Simulation summary

At the transition-state theory on rev-vdW-DF2//r²SCAN+rVV10 level, the reaction O-H* + Ru(tmm)(CO)3 → O-Ru(CO)3(tmm·H)* (Ru(tmm)(CO)3 = tricarbonyl(trimethylenemethane)ruthenium) at a full inhibitor layer of acetic acid (bound by AcOH + OH* → C2H3O2* + H2O; 3.4 per nm²) on a-WO3 with 4.1 OH/nm² (W native oxide model) (at a gas pressure of 10 Pa, in a 1.46 nm² simulation cell) (remark: not checked against measurements; an unconfirmed saddle; one patch of a glass that a learned potential made; with estimated vibrations) shows a log10 of the first-order rate constant for reaction of the adsorbed species, in s⁻¹, at 250 °C of 0.2. At the rev-vdW-DF2 level, stepped Ru(10-15) with one Ru atom at a depth of 2.3 Å replaced by Ag shows a h_Ag above the clean-surface top atomic plane of -2.33 Å, a shift of Ag from its lattice site of 0.06 Å, a distance between Ag and the closest Ru atom of 2.66 Å, a net Bader charge of Ag of -0.10 e and a maximal displacement magnitude among host atoms of 0.12 Å.